Si–Co–Si-terminated CoSi2(111) dosed from the pristine state to 16.4 adsorbed S per nm², surface area of 1.10 nm² per cell; r²SCAN+rVV10 (remark: a rebuilt layer, which a real surface needn't reach); mean net atomic charge (Bader) of added S with 2 Si neighbours -1.35 e; r(S-Si), average bond length for added S atoms bonded to 2 Si 2.142 angstrom
H-terminated Ge(110) (one H per top Ge) with 17.7 O per nm² adsorbed, surface area of 1.36 nm² per cell; r²SCAN+rVV10 (remark: a rebuilt layer, which a real surface needn't reach); mean net atomic charge (Bader) of added O with 3 Ge neighbours -1.30 e; r(O-Ge), average bond length for added O atoms bonded to 3 Ge 1.956 angstrom
Cl/Si0.5Ge0.5(100)-p(2×2) (buckled dimers) at 8.2 Cl nm⁻², from the clean surface, surface area of 1.23 nm² per cell; r²SCAN+rVV10 (remark: a rebuilt layer, which a real surface needn't reach; one random arrangement of the alloy); mean net atomic charge (Bader) of added Cl with 1 Si neighbours -0.77 e; r(Cl-Si), average bond length for added Cl atoms bonded to 1 Si 2.063 angstrom
initially clean Ir(100) after adsorption of 6.8 I atoms per nm², surface area of 1.18 nm² per cell; r²SCAN+rVV10; mean net atomic charge (Bader) of added I with 2 Ir neighbours -0.08 e; r(I-Ir), average bond length for added I atoms bonded to 2 Ir 2.675 angstrom
initially clean Nb(110) after adsorption of 19.6 N atoms per nm², surface area of 0.92 nm² per cell; r²SCAN+rVV10; mean q_Bader of added N (bound to 6 Nb, at least one of them > 0.6 Å above the N) -1.77 e; average N-Nb bond length for added N bonded to 6 Nb (at least one of them more than 0.6 Å above the N) 2.172 angstrom